Computed values

Compound, Space group, Case, lab value, Theory, Remark, Result
monoclinic hafnium dioxide, -, "titanium–hydrogen defect pair (Ti_{Hf}–H_{i}), total magnetization (μB): 1 for q = 0, 0 for q = -1, metastable minimum for q = 0", -, DFT (r2SCAN), one charge is never the lowest (negative U); this method missed its lab check, charge-state transition level (0/-) referenced to the VBM 3.19 eV; charge-state transition level (0/-) under the CBM 1.39 eV
zinc-blende gallium monoarsenide, F-43m, "chromium incorporated on the gallium sublattice (Cr_{Ga}), ground-state configuration in each charge state", "GaAs (F-43m): defect level above the valence band 0.4 eV (for Cr, donor, substitutional, absorption photoionization)", hybrid DFT (HSE06), -, "charge-state transition level (+/0) referenced to the VBM 0.11 eV; shift per unit pressure of the (+1/0) defect level measured from the valence band edge, ET − EV -2 meV/GPa; linear pressure coefficient of E_CBM − ε(+1/0) 119 meV/GPa"
hafnium zirconate, Pc, "interstitial nitrogen atom (N_{i}), total magnetization (μB): 0 for q = +5, 1 for q = +4, metastable minimum for q = +5", -, DD-r2SCAN, one charge is never the lowest (negative U); an unsure charge correction; a lower structure may be missing; the host itself traps this carrier about as well, charge-state transition level (5+/4+) referenced to the VBM 0.46 eV; charge-state transition level (5+/4+) under the CBM 5.87 eV
α-Al2O3, R-3c, "Si on Al's site next to interstitial H, net spin 0 μB at charge 0 and 1 μB at charge -1", -, HISS, this method missed its lab check, charge-state transition level (0/-) referenced to the VBM 7.16 eV; charge-state transition level (0/-) under the CBM 2.29 eV
"interstitial metal impurity, Ca, in hydrogenated amorphous Si with 10 at.% H", -, "lowest-energy site per supercell, averaged over supercells", -, PBEsol on r2SCAN geometries, not checked against measurements; a learned potential made the glass, charge-state transition level (2+/0) referenced to the VBM 0.34 eV
BiSbTe3, P2/m, "germanium incorporated on the bismuth sublattice (Ge_{Bi}), ordered alloy", -, DD-RSH-CAM + a hydrogenic model with r2SCAN's band mass, "an unsure finite-size correction; spin-orbit coupling matters here, and is left out; this method missed its lab check", charge-state transition level (0/-) referenced to the VBM 0.00 eV; charge-state transition level (0/-) under the CBM 0.47 eV
indium gallium zinc oxide, P2/m, "magnesium–fluorine defect pair (Mg_{Zn}–F_{i}), no cation disorder, net spin moment 2 μB in charge state +1 and 1 μB in charge state 0, charge state 0 being a metastable configuration", -, DFT (r2SCAN), the same atoms are lower as another defect; the spin is unsure; one charge would lose its carrier to a band; this method missed its lab check, charge-state transition level (+/0) referenced to the VBM -0.17 eV; charge-state transition level (+/0) under the CBM 1.96 eV
α-quartz SiO2, P3221, "Mg on Si's site next to Mg on Si's site, in its lowest form at each charge", -, hybrid DFT (HSE06), not checked against measurements, charge-state transition level (-/2-) referenced to the VBM 4.22 eV
ceria (CeO2), Fm-3m, Mn on Ce's site, -, r2SCAN with HSE06 band edges, less sure for a partly filled d or f shell; r2SCAN misplaces the host's 4f levels; the host's gap may be too narrow; this method missed its lab check, charge-state transition level (+/-) referenced to the VBM 1.52 eV; charge-state transition level (+/-) under the CBM 2.10 eV
Si2CN4, Aea2, Au on Si's site, -, r2SCAN with HSE06 band edges, "spin-orbit coupling matters here, and is left out; less sure for a partly filled d or f shell; an unsure finite-size correction; the host's gap may be too narrow", charge-state transition level (2-/3-) referenced to the VBM 3.98 eV; charge-state transition level (2-/3-) under the CBM 1.79 eV
cubic Y2O3, Ia-3, "Al on Y's site next to N on O's site, in its lowest form at each charge", -, DD-r2SCAN, not checked against measurements, "charge-state transition level (2+/0) referenced to the VBM 2.87 eV; shift per unit pressure of the (+2/0) defect level measured from the valence band edge, ET − EV -19 meV/GPa; linear pressure coefficient of E_CBM − ε(+2/0) 48 meV/GPa"
GaAlSb2, P-4m2, "As on Al's site, an ordered alloy", -, r2SCAN+rVV10 with HSE06 band edges, "spin-orbit coupling matters here, and is left out", charge-state transition level (+/0) referenced to the VBM 0.62 eV; charge-state transition level (+/0) under the CBM 0.47 eV
wurtzite gallium mononitride, -, "lithium–sulfur defect pair (Li_{Ga}–S_{N}), ground-state configuration in each charge state", -, hybrid DFT (HSE06), not checked against measurements, "charge-state transition level (+/0) referenced to the VBM 0.37 eV; shift per unit pressure of the (+1/0) defect level measured from the valence band edge, ET − EV -6 meV/GPa; linear pressure coefficient of E_CBM − ε(+1/0) 44 meV/GPa"
rhombohedral LaAlO3, R-3c, "Si on Al's site next to a vacancy of O, in its lowest form at each charge", -, hybrid DFT (HSE06), the pair may not be bound; not checked against measurements, charge-state transition level (2+/+) referenced to the VBM 3.70 eV
Ge4Se3S, P-1, "tin incorporated on the selenium sublattice (Sn_{Se}), ordered compound, not a random alloy, Wyckoff site 2i, 3 × Ge at d_avg = 2.57 Å", -, G0W0 from r2SCAN + r2SCAN+rVV10 relaxation energies, a charge may not be stable; a lower state may be missing; not converged with the cell's size; not checked against measurements, charge-state transition level (0/-) referenced to the VBM 0.88 eV; charge-state transition level (-/2-) referenced to the VBM 0.99 eV
BN, F-43m, "interstitial H, net spin 1 μB at charge 0 and 0 μB at charge -1, in a metastable form at charge -1", -, HISS, this method missed its lab check, charge-state transition level (0/-) referenced to the VBM 5.70 eV; charge-state transition level (0/-) under the CBM 0.95 eV
Se substituting for S beside an empty S site in the other S sublayer of an unsupported 2H-MoS2 monolayer, -, -, -, r2SCAN+rVV10, such values missed their lab check, charge-state transition level (0/-) referenced to the VBM 1.55 eV; charge-state transition level (0/-) under the CBM 0.21 eV; CTL (0/-1) w.r.t. vacuum -4.61 eV
ZrO2, Pca21, Rh on Zr's site, -, r2SCAN with HSE06 band edges, less sure for a partly filled d or f shell; an unsure finite-size correction; the host's gap may be too narrow, charge-state transition level (3-/5-) referenced to the VBM 4.62 eV; charge-state transition level (3-/5-) under the CBM 0.88 eV
(NO)_Se substitutional defect in an isolated InSe monolayer, -, -, -, rev-vdW-DF2, such values missed their lab check, charge-state transition level (0/-) referenced to the VBM 0.78 eV; charge-state transition level (0/-) under the CBM 0.69 eV; CTL (0/-1) w.r.t. vacuum -5.38 eV
tungstic oxide, P2_1/c, "nitrogen incorporated on the oxygen sublattice (N_{O}), Wyckoff position 4e, coordinated by 2 W at 1.97 Å on average", -, DD-RSH-CAM, an unsure finite-size correction; a charge may not be stable; the carriers may be the host's own; this method missed its lab check, charge-state transition level (7+/6+) referenced to the VBM 0.91 eV; charge-state transition level (7+/6+) under the CBM 2.95 eV
ferroelectric lithium metaniobate, R3c, rhodium incorporated on the niobium sublattice (Rh_{Nb}), -, G0W0 from r2SCAN + r2SCAN relaxation energies, less sure for a partly filled d or f shell; the host's gap is unsure; not converged with the cell's size; not checked against measurements, charge-state transition level (-/2-) referenced to the VBM 2.56 eV
rutile germanium oxide, P4_2/mnm, lithium incorporated on the germanium sublattice (Li_{Ge}), -, hybrid DFT (HSE06), the host's gap may be too narrow, charge-state transition level (+/0) referenced to the VBM 0.43 eV; charge-state transition level (+/0) under the CBM 3.34 eV; charge-state transition level (2-/3-) referenced to the VBM 1.43 eV; charge-state transition level (2-/3-) under the CBM 2.35 eV
fluorite calcium difluoride, -, "yttrium–vacancy defect pair (Y_{Ca}–V_{F}), ground-state configuration in each charge state", -, hybrid DFT (HSE06), not checked against measurements, "charge-state transition level (0/-) referenced to the VBM 9.10 eV; shift per unit pressure of the (0/-1) defect level measured from the valence band edge, ET − EV 42 meV/GPa; linear pressure coefficient of E_CBM − ε(0/-1) 34 meV/GPa"
diamond cubic Si, Fd-3m, "interstitial N next to interstitial O, net spin 1 μB at charge 0 and 0 μB at charge -1", -, DFT (r2SCAN), one charge is never the lowest (negative U); this method missed its lab check, charge-state transition level (0/-) referenced to the VBM 0.76 eV; charge-state transition level (0/-) under the CBM 0.01 eV
C on S's site beside C on S's site across the layer in free-standing monolayer 2H-WS2, -, -, -, rev-vdW-DF2, such values missed their lab check, charge-state transition level (-/2-) referenced to the VBM 1.97 eV; charge-state transition level (-/2-) under the CBM -0.11 eV; CTL (-1/-2) w.r.t. vacuum -3.96 eV
interstitial Ni in densified vitreous SiO2, -, "lowest-energy site per supercell, averaged over supercells", -, DD-PBE0 on r2SCAN geometries, not checked against measurements; the glass is a bond-switching model; charge or spin leaves the guest in some cells; an electronic state is unsure; this method may prefer other sites, charge-state transition level (3+/2+) referenced to the VBM 0.24 eV
InAl3As4, P-43m, "interstitial platinum atom (Pt_{i}), ordered alloy", -, DD-RSH-CAM, "a lower state may be missing; spin-orbit coupling matters here, and is left out; less sure for a partly filled d or f shell; a charge may not be stable; this method missed its lab check", charge-state transition level (0/-) referenced to the VBM 2.18 eV; charge-state transition level (0/-) under the CBM 0.07 eV
HfSiO4, I41/amd, Gd on Si's site, -, r2SCAN with HSE06 band edges, a charge may not be stable; the host's gap may be too narrow; the carriers probably lie mostly on the host's atoms; this method missed its lab check; 4f levels left out, charge-state transition level (2+/+) referenced to the VBM 1.12 eV; charge-state transition level (2+/+) under the CBM 6.12 eV
YAl3N4, Cm, "strontium incorporated on the yttrium sublattice (Sr_{Y}), ordered alloy", -, hybrid DFT (HSE06), the carriers may be the host's own; a charge may not be stable; the host's gap may be too narrow; not checked against measurements, charge-state transition level (3+/+) referenced to the VBM 0.51 eV; charge-state transition level (3+/+) under the CBM 3.22 eV; charge-state transition level (+/0) referenced to the VBM 0.58 eV; charge-state transition level (+/0) under the CBM 3.15 eV
4H-carborundum, P6_3mc, "vacancy–hydrogen defect pair (V_{Si}–H_{i}), hexagonal Si site, spin moment 1 μB in charge state 0 and 2 μB in charge state -1", -, HISS, may be a broken-symmetry spin state; the spin is unsure; this method missed its lab check, charge-state transition level (0/-) referenced to the VBM 1.96 eV; charge-state transition level (0/-) under the CBM 1.72 eV
MgZn7Se8, F-43m, "Si on Zn's site, an ordered alloy, on the 24g site with 4 Se neighbours at a mean 2.46 Å", -, hybrid DFT (HSE06), the host's gap may be too narrow, charge-state transition level (2+/0) referenced to the VBM 1.79 eV; charge-state transition level (2+/0) under the CBM 0.70 eV
zinc-blende ZnS, F-43m, interstitial ruthenium atom (Ru_{i}), -, r2SCAN with HSE06 band edges, a lower state may be missing; less sure for a partly filled d or f shell; the host's gap may be too narrow, charge-state transition level (2+/+) referenced to the VBM 1.32 eV; charge-state transition level (2+/+) under the CBM 2.06 eV; charge-state transition level (+/0) referenced to the VBM 2.09 eV; charge-state transition level (+/0) under the CBM 1.29 eV